Task: estimate the PBE result for a neutral Si vacancy in YSi2 (P6/mmm) (24-atom cell, Y-rich) (remark: doubtful: it includes the strain energy of another functional's geometry).
Answer: formation energy -1.57 eV

Task: estimate the PBE+D3(BJ) result for an atomically thin sheet of trigonal ordered PtS0.5Se0.5Te (No. 156) (2L).
Answer: theoretical bandgap 0.00 eV

Task: estimate the LDA result for the neutral O vacancy in rhombohedral ScAlO3 (No. 161) (vs. pure elements, 40 atoms/cell) (remark: doubtful: it includes the strain energy of another functional's geometry).
Answer: formation energy 7.18 eV

Task: estimate the PET-OMat-S (machine-learned potential) result for orthorhombic BeZn2S2Te (No. 44).
Answer: volume 21.0 Å3/atom